Calculated properties

| Compound | Functional | Remark | Standard deviation over sites beside voids of the lowest single-hop barrier (charge 0, N2 moves to another place) [eV] |
|---|---|---|---|
| N2 as a molecular interstitial in an amorphous oxide with cation composition Ga:Zn = 1:5 | DFT-HSE06 | a learned potential made the glass; not checked against measurements; a lower hop is often missed; one hop doesn't show how mobile it is | 0.54 |